Computed values

## transformation of Si(OH)3(NH2) plus H3PO4 into NH3 plus Si(OH)3(OP(O)(OH)2) under aqueous conditions, undissociated molecules at 1 mol/L in pure water, no explicit solvent
DLPNO-CCSD(T)/CBS//B3LYP-D4 plus ωB97M-V/SMD solvation results
remark: checked against only a few measurements
free energy of reaction ΔGr (T = 25 °C): -39.1 kJ mol⁻¹

## H2O2 + Sn(OH)3(NHSn(OH)3) → Sn(OH)3(OOH) + Sn(OH)3(NH2) (in water), undissociated molecules at 1 mol/L in pure water, no explicit solvent
r2SCAN-D4/SMD//B3LYP-D4 results
remark: checked against only a few measurements
free energy of reaction ΔGr (T = 25 °C): -7.1 kJ mol⁻¹